compound & symmetry & method & unscreened intraband plasma energy [eV] & lowest unscreened intraband plasma energy over electric-field directions [eV] & lowest plasmon frequency [eV] & localised surface plasmon Q factor (−ε1/ε2) for 633 nm light & solar absorptivity of the opaque material [%] & visible transmittance T_vis at a film thickness of 10 nm [%] \\
\hline
YAu7Ga5 & Imm2 & DFT (r2SCAN) & 4.23 & 3.67 & 11.99 & 0.90 & 26 & 20 \\